Simulation summary

When K₂NaCoF₆ (Fm3̄m, No. 225) is calculated with r2SCAN+rVV10, the density ρ is 3.50 g/cc and the atomisation energy per atom is 4.15 eV/atom.

We ran r2SCAN+U, with HSE06's ε∞ on TiV2O6 (Amm2) and found that its total (electronic + ionic) dielectric constant is 135.7.

When Na₄Li₂GeSbS₂ (I4/mmm, No. 139) is calculated with vdW-DF3-opt2, the density ρ is 2.93 g/cc, the energy relative to competing phases is 120 meV atom⁻¹ and the DOS at the Fermi level is 0.16 per eV per atom.

When the (001) surface plane of HgTi₂O₅ (P1̄, No. 2) is calculated with r2SCAN, the surface energy γ is 0.26 J/m^2.

When SrSn₃S₄ (R3, No. 146) is calculated with r2SCANh, the calculated min. direct gap is 2.21 eV, the calculated fundamental gap including spin–orbit effects is 2.08 eV, the density ρ is 4.32 g/cc and the energy relative to competing phases is 23 meV atom⁻¹.

We ran r2SCAN on the (100) surface plane of K₂GaAlSn₄ (P2₁, No. 4) and found that its surface energy γ is 0.46 J/m^2.

We ran DD-r2SCANH with spin-orbit coupling on Y₃ScSi₄O₁₄ (P2, No. 3) and found that its calculated band gap is 8.29 eV.

We ran r2SCAN+rVV10 on the (110) surface of Al6Sb4Te3 (Imm2) and found that its surface energy γ is 0.62 J/m^2.

When Sc₂SbTe (R3̄m, No. 166) is calculated with r2SCAN+rVV10, the density ρ is 5.59 g/cc, the energy relative to competing phases is 34 meV atom⁻¹, the atomisation energy per atom is 4.68 eV/atom and the DOS at the Fermi level is 0.52 per eV per atom.

We ran r2SCAN on Mg₂Zr₄Pt₄Sn₅ (R3m, No. 160) and found that its average volume per atom is 22.4 Å³ per atom.

When Ti2WZn (Fm-3m) is calculated with r2SCAN, the density ρ is 9.21 g/cc, the energy relative to competing phases is 81 meV atom⁻¹, the atomisation energy per atom is 4.78 eV/atom and the DOS at the Fermi level is 0.94 per eV per atom.

We ran r2SCAN+rVV10 on BeSiS₃ (C222₁, No. 20) and found that its formation energy is -0.91 eV/atom.